thallium monosulfide (TlS) [R-3m] by r2SCAN+rVV10 → magnetic moment per atom 0.00 μB/atom
Na2InSb [I4/mmm] by DFT-r2SCAN → magnetic moment per atom 0.00 μB/atom
CsSnTaS5 [P1] by r2SCAN+rVV10 → magnetic moment per atom 0.00 μB/atom
Ni2Hf2SeS3 [P3m1] by r2SCAN+rVV10 → magnetic moment per atom 0.00 μB/atom
CaYPdH5 [I4mm] by DFT-r2SCAN → magnetic moment per atom 0.00 μB/atom
Sc3Cd3CN [P3m1] by DFT-PBEsol → magnetic moment per atom 0.00 μB/atom
rock-salt LuS [Fm-3m] by DFT-r2SCAN → magnetic moment per atom 0.00 μB/atom
La2CoN3 [Immm] by r2SCAN+rVV10 → magnetic moment per atom 0.35 μB/atom